Simulation summary

* monoclinic InGaZnO4 in P2/m, O_i-H_i pair, Ga and Zn ordered in rows, charge -1, C1 but nearly Cs symmetry, local vibrational mode: the 3rd highest of 4 found about its light atoms: DFT-r2SCAN (remark: its lab check passed, but had no case like this; the defect has a further local mode, which wasn't calculated) wave number within the harmonic approximation 811 1/cm, harmonic LVM frequency with the defect's ¹⁶O replaced by ¹⁸O 804 1/cm
* amorphous Al2O3 surface bearing 7.2 OH groups per nm², reaction O-H* + benzaldehyde → O-(benzaldehyde·H)*, 1.11 nm² supercell, gas pressure 10 Pa: transition-state theory on optB88-vdW//r2SCAN+rVV10 (remark: r2SCAN+rVV10 missed its lab check on sticking probabilities; a higher saddle may lie on the way; no saddle was found; one patch of a glass that a learned potential made; other bonds change too; the path is probably at a poor site; the product can fall back, so it assumes a further step that takes 1 s; the slab has a lower form) log10(net TOF / s⁻¹) at 150 °C, without competing reactions -6.6, log10(net TOF / s⁻¹) at 250 °C, without competing reactions -7.8, log10(net TOF / s⁻¹) at 350 °C, without competing reactions -9.0, log10(net TOF / s⁻¹) at 450 °C, without competing reactions -9.9
* thermal-mode ALD Ru on Ru(0001) (precursor: RuO4, co-reactant: H2), doses: 10 Pa for 2 s then 100 Pa for 10 s, with 5 s purges: a mean-field microkinetic model on rev-vdW-DF2 (worse than guessing on published processes) (remark: this model missed its lab check; no growth of Ru, with solid RuO2 favoured; that may be false, as this functional puts deposition too far uphill) net GPC (Ru, 100 °C) 0.063 atoms/nm²
* α-quartz SiO2 in P3221, point defect Nb_Si, charge 0, spin 1/2, about C2 symmetry, nucleus: Si with 4 O at 1.61 Å, 3.22 Å from the atom with the most spin, mean of 2 alike: DFT-HSE06 (remark: the isotropic part lacks core polarization) weakest principal silicon-29 hyperfine coupling -3.42 MHz, intermediate-magnitude principal value of the ²⁹Si hyperfine tensor -3.85 MHz, largest-magnitude principal component of A(²⁹Si) -6.06 MHz
* gas-phase reaction Ir(C5Me5)(chd) + H2 → IrH(chd) + C5Me5H, chd: 1,3-cyclohexadiene: transition-state theory on ωB97M(2)//PBE0-D3(BJ) (remark: not checked against measurements; the saddle lies below the separated products; oxidative addition wasn't searched) log10 of the effective first-order rate constant in s⁻¹ for 100 Pa of coreactant at 200 °C -21.0, log10 of the effective first-order rate constant in s⁻¹ for 100 Pa of coreactant at 300 °C -15.4, log10 of the effective first-order rate constant in s⁻¹ for 100 Pa of coreactant at 400 °C -11.5
* (111)-oriented silicon in which every top surface atom carries one Br atom, etch step (*Si)3SiBr + HF(g) → (*Si)3SiF + HBr(g) (HF replacing Br), simulation cell of 1.15 nm²: transition-state theory on RPBE//r2SCAN+rVV10 (remark: r2SCAN+rVV10 missed its lab check on barriers; a higher saddle may lie on the way) base-10 logarithm of the reaction rate in s⁻¹ per unoccupied site, starting from the gaseous reactant at 1 Torr and 25 °C -30.1, base-10 logarithm of the reaction rate in s⁻¹ per unoccupied site, starting from the gaseous reactant at 1 Torr and 250 °C -16.1, base-10 logarithm of the reaction rate in s⁻¹ per unoccupied site, starting from the gaseous reactant at 1 Torr and 600 °C -8.5
* a Ga dangling bond (backed by three As) near the interface of HfO2 on GaAs(110), 0.9 Å into the GaAs from interface 2, the lower (110) face of GaAs against HfO2: DFT-r2SCAN (remark: one site in one model; the same calculation in HSE06 failed its lab check on Si and SiC) +1/0 trap level above the GaAs valence band edge 0.81 eV
* AlB2-type ZrB2: r2SCAN+rVV10//rev-vdW-DF2 (remark: not checked against measurements) free energy of formation at 200 °C from harmonic phonons -1.075 eV per atom, free energy of formation at 300 °C from harmonic phonons -1.071 eV per atom, free energy of formation at 400 °C from harmonic phonons -1.066 eV per atom
* Al(CH3CH(CH2)CH3)2Cp adsorbed on Al-terminated θ-CuAl2(001): optB88-vdW//rev-vdW-DF2 (remark: the same calculation in rev-vdW-DF2 missed its lab check on binding energies) ΔG_ads (harmonic approximation, 200 °C, 10 Pa) 0.06 eV, ΔG_ads (harmonic approximation, 300 °C, 10 Pa) 0.37 eV, ΔG_ads (harmonic approximation, 400 °C, 10 Pa) 0.69 eV
* CdTe in F-43m, in shear on (111) along [11-2], other stresses relaxed: DFT-r2SCAN d(Cd–Te) of the most stretched bond at shear strain γ = 17.5% 2.859 Å, d(Cd–Te) of the most stretched bond at shear strain γ = 21% 2.864 Å, d(Cd–Te) of the most stretched bond at shear strain γ = 24.5% 2.870 Å, d(Cd–Te) of the most stretched bond at shear strain γ = 28% 2.877 Å, d(Cd–Te) of the most stretched bond at shear strain γ = 31.5% 2.885 Å, d(Cd–Te) of the most stretched bond at shear strain γ = 35% 2.894 Å
* bare β-Si3N4(0001), C atom (in C4H11NSi; bonded to 3 H and N; C-N 1.50 Å) of reacted SiMe3(NMe2) (split into C4H11NSi (on N and Si), H (on N) and CH3 (on Si)), coverage 0.67 per nm²: HSE06 ΔSCF on r2SCAN+rVV10 geometries (remark: its lab check passed, but had no case like this; the surface is metastable, as it has a lower form; other products may be lower) C 1s core-electron binding energy (CEBE) from the adsorbate-free substrate's vacuum level on a scale anchored to one measured line 292.62 eV
* wurtzite AlN in P63mc, K on Al's site, charge -2, no free-carrier scattering, averaged over directions: HSE06 (partly with r2SCAN force constants) + T-matrix and Boltzmann transport (remark: the same calculation in r2SCAN missed its lab check on dopants that give free carriers; the defect's scattering is probably a little low) lattice heat conductivity for 1 × 10¹⁷ defects per cubic centimetre at 300 K 338 W/mK, lattice component of the thermal conductivity at 300 K with 1 × 10¹⁸ defects per cm³ 324 W/mK, lattice thermal conductivity (LTC) with 1 × 10^19 defects/cm^3 at T = 300 K 256 W/mK, lattice thermal conductivity at 300 K for a defect concentration of 1 × 10²⁰ cm⁻³ 123 W/mK, 300 K lattice thermal conductivity at a defect density of 1E21 cm-3 38.7 W/mK
* the reaction cyclo[C(CCH)CHCHCHCHCH]* → cyclo[C(CCH)CCHCHCHCH]* + H* on Mo(110) precovered with 10.7 O per nm², 1.12 nm² cell: harmonic transition-state theory on RPBE//rev-vdW-DF2 (remark: the layer rearranges into a higher form than its reference, and a lower one may exist; the layer has a lower arrangement that the search missed) log10(kf/s⁻¹) at 200 °C 0.6, log10(kf/s⁻¹) at 300 °C 2.8, log10(kf/s⁻¹) at 400 °C 4.3
* gas-phase dissociative ionization e⁻ + Ga(SiMe3)Cl2 → GaCl2⁺ + SiMe3 + 2 e⁻: PBE0-D3(BJ)//ωB97X-D3(BJ) (remark: not checked against measurements) Eth (thermochemical, 0 K) 11.23 eV
* amorphous oxide with a metal composition of In:Ga:Zn = 5:1:6, Zn atom (bonded to 3 O and 1 H; to 4 O without the defect; 1.65 Å from the defect) at an O vacancy holding one H (charge -1; as H on metal; the missing O was bonded to 2 In and 2 Zn; nearest metals Zn at 2.0 Å, Zn at 2.1 Å, In at 2.1 Å, In at 2.3 Å and In at 3.7 Å): LAK on r2SCAN geometries (remark: such values missed their lab check; a learned potential made the glass; metals trap two of the electrons, and in HSE06 such forms are almost never as stable as charge +1; includes a lasting rearrangement of the glass) zinc-67 quadrupolar coupling C_Q 25.7 MHz
* Ta2B in I4/mcm, r2SCAN structure: PBEsol + Boltzmann transport with a constant relaxation time (remark: the same calculation in r2SCAN missed its lab check on Hall coefficients for a constant mean free path; the lattice has imaginary phonons at 295 K in one or more functionals; so anisotropic that a polycrystal's value can lie far from the mean) ordinary Hall effect (OHE) coefficient in a weak a-axis magnetic field at 295 K (negative for electrons) -1.48 ×10⁻¹⁰ m³/C, low-field ordinary RH (295 K, H ∥ c) 0.716 ×10⁻¹⁰ m³/C, directionally averaged low-field Hall coefficient R0 at T = 295 K -0.745 ×10⁻¹⁰ m³/C